First-principles data

According to AM05, GaSn₇Si₆Ge₁₀ in #1 (short dopant–dopant distance) (remark: doubtful) has a near-Fermi-level density of states (DOS, window half-width ≈ 0.4 eV) of 0.128 states/eV per atom. According to PBEsol, neutral antisite Co on the Ni sublattice (CoNi) in Co₂NiAl in #123 (32-atom supercell) has a near-Fermi-level density of states (DOS, window half-width ≈ 0.4 eV) of 1.210 states/eV per atom, a spin polarization ratio near the Fermi energy of -62.40 %, a net spin magnetic moment per cell of 23.5 μ_B and a maximum spin magnetic moment on a single atom of 1.357 μ_B. At the PBEsol level, MoNi5 in Cmmm shows a near-Fermi-level density of states (DOS, window half-width ≈ 0.4 eV) of 1.068 states/eV per atom. According to r2SCAN, Co2ZnGe in P4/mmm has a near-Fermi-level density of states (DOS, window half-width ≈ 0.4 eV) of 0.563 states/eV per atom. According to r2SCAN, an O-for-N substitution (ON) (site 1 of 4) in Hf₄ZrCN₄ in #107 (1 out of 20) has a near-Fermi-level density of states (DOS, window half-width ≈ 0.4 eV) of 0.260 states/eV per atom. According to PBEsol, a Cr-for-vanadium substitution (Cr_V) in CaMn₃V₄O₁₂ in #204 (1 out of 8) has a near-Fermi-level density of states (DOS, window half-width ≈ 0.4 eV) of 0.476 states/eV per atom, a spin polarization ratio near the Fermi energy of 47.13 %, a net spin magnetic moment per cell of 38.71 μ_B and a maximum spin magnetic moment on a single atom of 3.576 μ_B. According to WC, a neutral C interstitial in HfTiC2 in P4/nmm (32-atom cell) has a near-Fermi-level density of states (DOS, window half-width ≈ 0.4 eV) of 0.197 states/eV per atom. At the r2SCAN level, Si substituting for Ge in TiNi3Ge2 in P63/mmc (1 in 12) shows a near-Fermi-level density of states (DOS, window half-width ≈ 0.4 eV) of 0.673 states/eV per atom.